{"formula": "ScAg7As", "sg": "P4/nmm", "xc": "DFT (r2SCAN)", "net spin moment [μ_B/atom]": 0.00}
{"formula": "Cs6BeBi2Te", "sg": "R-3m", "xc": "r²SCAN+rVV10", "net spin moment [μ_B/atom]": 0.00}
{"formula": "NaMn2Ge2", "sg": "I4/mmm", "xc": "DFT (r2SCAN)", "net spin moment [μ_B/atom]": 0.00}
{"formula": "Ti2MoSi", "sg": "Ama2", "xc": "DFT (r2SCAN)", "remark": "the magnetic order is undecided", "net spin moment [μ_B/atom]": 0.00}
{"formula": "Ir2B3", "sg": "P63/mmc", "xc": "DFT (r2SCAN)", "net spin moment [μ_B/atom]": 0.00}
{"formula": "FeNi8", "sg": "Cmmm", "xc": "DFT (r2SCAN)", "net spin moment [μ_B/atom]": 0.99}
{"formula": "MgAl7", "sg": "Fm-3m", "xc": "DFT (r2SCAN)", "net spin moment [μ_B/atom]": 0.00}
{"formula": "CaCdTaN3", "sg": "Cc", "xc": "r²SCANh", "net spin moment [μ_B/atom]": 0.00}
{"formula": "PdGaO2", "sg": "P63/mmc", "xc": "DFT (r2SCAN)", "net spin moment [μ_B/atom]": 0.00}
{"formula": "Cu3Sn", "sg": "P63/mmc", "xc": "DFT (r2SCAN)", "net spin moment [μ_B/atom]": 0.00}
{"formula": "ZrO2 (zirconium(IV) oxide)", "sg": "Pca21", "xc": "DFT (r2SCAN)", "net spin moment [μ_B/atom]": 0.00}
{"formula": "LuMg2S3", "sg": "P-3m1", "xc": "r²SCAN+rVV10", "net spin moment [μ_B/atom]": 0.00}